| Formula | Symmetry | Theory | Calculated E_g^dir [eV] |
|---|---|---|---|
| zirconium orthosilicate | Pmc2_1, No. 26 | GGA-PBE | 2.825 |